Calculated properties

We ran r²SCANh on Sc$_{17}$Cu$_{18}$BiO$_{36}$ (space group No. 164) and found that its mass density is 4.82 g cm⁻³ and its energy relative to competing phases is 16 meV atom⁻¹.

When Sr3Ga3Ge2NbO14 (space group P321) is calculated with r2SCAN (remark: without LO-TO splitting), the highest Γ-point phonon frequency is 829 cm-1.

When rubidium oxalate (space group No. 55) is calculated with G0W0 with the Bethe-Salpeter equation (from r²SCAN), the calculated optical band gap (G0W0-BSE) is 4.06 eV, the lowest direct excitonic transition energy from G₀W₀ and the Bethe–Salpeter equation is 4.06 eV and the calculated binding energy of the exciton associated with the optical gap is 2.77 eV.

When MnZr$_{7}$P$_{16}$O$_{56}$ (space group No. 2) is calculated with PBE0 (remark: the magnetic order is undecided), the largest atomic magnetic moment is 2.52 Bohr magnetons and the volume magnetization μ$_{0M}$ is 0.03 T.

We ran r²SCAN+rVV10 on SnLiTe$_{2}$ (space group No. 166) and found that its average volume per atom is 27.1 Å^3/atom.

We ran r2SCAN on a (22$\bar{1}$)-oriented surface of LaAgC$_{2}$O$_{6}$ (space group No. 15) and found that its surface energy γ is 0.41 J/m^2.

We ran LDA on the (210) surface of ZrZn (space group Pm-3m) and found that its E$_{vac}$ − E$_{F}$ is 4.18 eV.

We ran r²SCAN+rVV10 on the (110) surface of CsAg3Te2 (space group C2/m) and found that its surface energy γ is 0.41 J/m^2.

We ran r2SCAN on a (111)-oriented surface of CuCeGe$_{2}$ (space group No. 63) and found that its surface energy γ is 1.02 J/m^2.

We ran the study of a defect (r²SCAN, against HSE06's band edges, with one trapped carrier's self-interaction removed) on Ti on Te's site in BaTe2O6 (space group Cmcm) and found that its E$_{form}$ (mid-gap Fermi level, growth conditions favoring the defect) is 1.28 eV and its defect formation energy E$_{f}$ (most stable site, E$_{F}$ at mid-gap, growth conditions favoring the defect) is 1.02 eV.

When a (213)-oriented surface of AlAuTi$_{2}$ (space group No. 139) is calculated with r2SCAN, the surface energy γ is 1.95 J/m^2.

When MoK$_{2}$F$_{5}$ (space group No. 62) is calculated with r²SCAN+rVV10, the net magnetic moment μ is 0.00 μ_B/atom.

We ran r2SCAN on a (10$\bar{1}$0)-oriented surface of Al$_{6}$Ga$_{2}$Co (space group No. 189) (NM calculation) and found that its surface energy γ is 0.93 J/m^2.

When Al$_{5}$As$_{3}$S$_{3}$ (space group No. 25) is calculated with HSE06, the calculated band gap E$_{g}$ is 2.31 eV.

When GeS$_{3}$ (space group No. 11) is calculated with HSE06, the calculated lowest direct bandgap is 1.23 eV and the calculated fundamental gap including spin–orbit effects is 1.18 eV. Experimentally, GeS3 (amorphous) has an optical gap of 2.73 eV.

When C5H7ON3S·3H2O (space group P-1) is calculated with r²SCAN+rVV10, the net magnetic moment μ is 0.00 μ_B/atom.